- Pt4S2Se5Te (space group P3m1, #156), (0001) biaxial strain, ε = +0.5%: rVV10 DOS near EF (about ±0.4 eV) 0.313 states/eV per atom, ΔE vs. the undeformed cell 0.530 meV per atom, mean in-plane stress σ∥ (positive = tensile) 0.745 GPa
- In3Au3AlAs7 (space group R3m): BEEF-vdW DOS near EF (about ±0.4 eV) 0.461 states/eV per atom
- intermetallic V4Mn5Os (space group Cmmm, #65): DFT-r2SCAN (remark: doubtful) DOS near EF (about ±0.4 eV) 0.665 states/eV per atom, spin polarisation in the vicinity of the Fermi level -20.05 %, maximum phonon frequency at Γ (simulation cell) 296.6 cm⁻¹, largest local spin magnetic moment μ_spin 3.449 Bohr magnetons, formation energy referenced to the I4/mmm phases of V2Mn3 and V2Os3 -190.4 meV per atom
- lanthanum carbide LaC (space group I4/mmm, #139): DFT-r2SCAN DOS near EF (about ±0.4 eV) 0.509 states/eV per atom
- manganese telluride MnTe5 (space group P2/m, #10): DFT-HSE06 DOS near EF (about ±0.4 eV) 0.274 states/eV per atom, largest local spin magnetic moment μ_spin 4.490 Bohr magnetons
- InSc3Ag2 (space group P4/mmm): DFT-r2SCAN DOS near EF (about ±0.4 eV) 0.807 states/eV per atom
- half-Heusler HfRuSb: vdW-DF2 DOS near EF (about ±0.4 eV) 1.092 states/eV per atom
- intermetallic Sr3Li (space group Pm-3m, #221): DFT-PBEsol DOS near EF (about ±0.4 eV) 1.077 states/eV per atom, shear modulus (VRH average) 4.76 GPa, Young's modulus E in the Hill approximation 12.63 GPa, maximum phonon frequency at Γ (simulation cell) 171.2 cm⁻¹, mixing energy relative to Sr and Li in the Fm-3m structure 67.77 meV per atom, polycrystalline Poisson's ratio ν (Hill average) 0.327
- intermetallic RhNiZn2 (space group I4/mmm, #139): optB88-vdW DOS near EF (about ±0.4 eV) 0.420 states/eV per atom
- intermetallic Pd4Al3 (space group Immm, #71): DFT-r2SCAN DOS near EF (about ±0.4 eV) 0.352 states/eV per atom, maximum phonon frequency at Γ (simulation cell) 344.5 cm⁻¹
- β-tungsten: WC DOS near EF (about ±0.4 eV) 0.445 states/eV per atom
- Y6NbO12 (space group R-3): optB88-vdW DOS near EF (about ±0.4 eV) 0.606 states/eV per atom
- hafnium scandium titanium arsenide Hf3ScTi4As4 (space group I4mm, #107): DFT-HSE06 DOS near EF (about ±0.4 eV) 0.411 states/eV per atom
- Pt2SSe3 (space group P-3m1): DFT (LDA) (remark: doubtful: it relaxed to a cell whose proportions differ from the given one's by over 8%) DOS near EF (about ±0.4 eV) 0.269 states/eV per atom
- scandium nickel rhodium boride Sc2Ni3Rh3B4 (space group Cmmm, #65): DFT-PBEsol DOS near EF (about ±0.4 eV) 0.418 states/eV per atom, shear modulus (VRH average) 122.2 GPa, Young's modulus E in the Hill approximation 311.5 GPa, maximum phonon frequency at Γ (simulation cell) 766.2 cm⁻¹, polycrystalline Poisson's ratio ν (Hill average) 0.274, longitudinal wave speed cL in a polycrystal 7.229 km/s
- intermetallic ScMn3Pb2 (space group P-3m1, #164): DFT (LDA) (remark: not the ground state) DOS near EF (about ±0.4 eV) 1.078 states/eV per atom, spin polarisation in the vicinity of the Fermi level 15.29 %, largest local spin magnetic moment μ_spin 1.928 Bohr magnetons
- intermetallic LuTi2AlGa3 (space group Fmm2, #42): DFT (LDA) DOS near EF (about ±0.4 eV) 0.838 states/eV per atom
- La4Al4SeS (space group C2/m): DFT-r2SCAN DOS near EF (about ±0.4 eV) 0.393 states/eV per atom, maximum phonon frequency at Γ (simulation cell) 407.5 cm⁻¹, formation energy referenced to the R-3m phases of La2Al2Se and La2Al2S 2.308 meV per atom
- intermetallic Cu2In (space group C2/c, #15): MS0 DOS near EF (about ±0.4 eV) 0.271 states/eV per atom
- InScCu2 (space group Immm): optB88-vdW DOS near EF (about ±0.4 eV) 0.385 states/eV per atom
- indium scandium oxide InScO2 (space group C2/m, #12): DFT-r2SCAN DOS near EF (about ±0.4 eV) 0.297 states/eV per atom, maximum phonon frequency at Γ (simulation cell) 603.5 cm⁻¹
- ordered Ta0.5Nb0.5W5 (space group P-1, #2): HISS+SOC DOS near EF (about ±0.4 eV) 0.221 states/eV per atom, formation energy referenced to the C2/m phases of TaW5 and NbW5 -0.012 meV per atom
- barium rhodium germanide BaRhGe3 (space group Fmm2, #42): DFT-PBEsol DOS near EF (about ±0.4 eV) 0.426 states/eV per atom
- intermetallic Y3LuZn2In2 (space group P-4m2, #115): DFT-PBEsol DOS near EF (about ±0.4 eV) 0.674 states/eV per atom, shear modulus (VRH average) 35.33 GPa, Young's modulus E in the Hill approximation 90.42 GPa, maximum phonon frequency at Γ (simulation cell) 191.1 cm⁻¹, formation energy referenced to the Fm-3m phases of Y2ZnIn and Lu2ZnIn 1.454 meV per atom, polycrystalline Poisson's ratio ν (Hill average) 0.280